First-principles data

[r2SCAN+D3(BJ)] C₂₀H₁₄N₂ in P1̄, triclinic (remark: doubtful: the cell isn't fully relaxed): mean electron effective mass = 2.84 m_e
[HSE06+D3(BJ)] C₆H₄BCl₃N₂Se in C2/m, monoclinic: mean electron effective mass = 2.55 m_e
[rev-vdW-DF2] CdIn₂S₄ (cadmium thioindate) in R3̄m, rhombohedral, on the lattice of CdBi2S4: mean electron effective mass = 0.36 m_e; vs lab value: unstrained CdIn2S4 (phase not stated): electron mass 0.19 m_e (70 to 500 K, Hall and Seebeck effects)
[DFT-PBEsol] Ag₃LaGa₂O₆ (silver lanthanum gallium oxide) in C2/m, monoclinic: mean electron effective mass = 0.40 m_e
[N12] BSiPN4 in R3: mean electron effective mass = 1.64 m_e
[SOGGA] Mg₈S₁₆Si₃Ti in Pm, monoclinic: mean electron effective mass = 2.57 m_e
[WC] LiGaMn₂O₆ (lithium gallium manganese oxide) in R3, rhombohedral, spins ferromagnetic: mean electron effective mass = 1.28 m_e
[GLLB-SC] Pb4H6Cl10Si4 in P-1 (remark: doubtful): mean electron effective mass = 1.46 m_e
[DFT-HSE06] AgAsI₆Li₂ in R3̄, rhombohedral, at 2 GPa (remark: doubtful): mean electron effective mass = 0.43 m_e
[DFT-PBEsol] BrFN₂Sr₄ in R3̄m, rhombohedral: mean electron effective mass = 0.31 m_e
[DFT-HSE06] Hg₄MgS₃Se₂ in R3m, rhombohedral (remark: doubtful: the gap is so narrow that the bands may be inverted): mean electron effective mass = 0.05 m_e
[LAK] NbVO₅ (niobium vanadium oxide) in Cc, monoclinic, +3% uniaxial strain along [010] (remark: doubtful): mean electron effective mass = 1.91 m_e
[DFT-r2SCAN] Ba4Si3O10 in I4/mmm: mean electron effective mass = 0.45 m_e
[DFT (LDA)] Ag₃AsO₃ in R3c, rhombohedral, -0.75% biaxial strain in the (0001) plane: mean electron effective mass = 1.06 m_e
[LMBJ] Na₂ZnSnSe₄ (sodium zinc tin selenide) in I4̄2m, tetragonal (remark: doubtful): mean electron effective mass = 0.64 m_e
[DFT-HSE06] Ca₆HfS₈ (calcium hafnium sulfide) in Fm3̄m, cubic, +3% uniaxial strain along [111]: mean electron effective mass = 0.56 m_e
[DFT-HSE06] AgAlS₂ (silver thioaluminate) in R3m, rhombohedral: mean electron effective mass = 0.21 m_e
[EV93] Ba₂Br₃I₃Pb in P3, trigonal: mean electron effective mass = 1.23 m_e
[AM05] C₆N₆PtRb₂ in P3̄1m, trigonal, on the lattice of K2PtC6N6: mean electron effective mass = 3.74 m_e
[DFT-PBEsol] GeLi₂S₄Sn in Cm, monoclinic, -1.5% biaxial strain in the (100) plane, other dimensions held: mean electron effective mass = 0.39 m_e
[LAK] N₂OTaY in P4mm, tetragonal: mean electron effective mass = 0.35 m_e
[TASK] Be₃Pb₃S₂Se₄ in Cm, monoclinic, +1.5% uniaxial strain along [010], other dimensions held (remark: doubtful): mean electron effective mass = 1.08 m_e
[DFT-r2SCAN] AgBr₂Cl₂Tl in Cm, monoclinic: mean electron effective mass = 0.50 m_e
[MVS] chalcopyrite magnesium silicon diphosphide, +1% uniaxial strain along [100]: mean electron effective mass = 0.34 m_e